{"formula": "hydroxylated m-ZrO2(-111) at a bridging OH coverage of 4.5 nm⁻²", "case": "surface O atom (bonded to H and 2 Zr, and to Hf of the adsorbate; 0.2 Å below the adsorbate-free surface's top heavy atom) beside the adsorbed product of the step O-H* + O-HfCl3* → (O)2HfCl2* + HCl (earlier: HfCl4 binds at O-H and loses Cl as HCl), surface concentration Γ = 0.75 nm⁻²", "xc": "r²SCAN+rVV10", "remark": "the product may have lower forms", "O–H bond length [Å]": 0.97, "d_min(O–Zr) [Å]": 2.19, "length of the longest oxygen–zirconium bond [Å]": 2.57, "O–Hf bond length to the adsorbate [Å]": 2.31}
{"formula": "hydroxylated α-Al2O3(1-102), with 4.1 terminal OH and 4.1 bridging OH per nm²", "case": "surface O atom (bonded to H and Al, and to Si of the adsorbate; accepting an H bond from O, donating an H bond to Cl; 0.2 Å above the adsorbate-free surface's top heavy atom) beside reacted SiMe3Cl (split into C3H9Si (on O) and Cl (on Al)), coverage 0.82 per nm²", "xc": "r²SCAN+rVV10", "remark": "other products may be lower", "O–H bond length [Å]": 1.01, "O–Al bond length [Å]": 1.90, "O–Si bond length to the adsorbate [Å]": 1.71, "acceptor···H separation in the H bond accepted from O–H [Å]": 2.25, "hydrogen-bond distance from the donated H to the Cl acceptor [Å]": 1.86}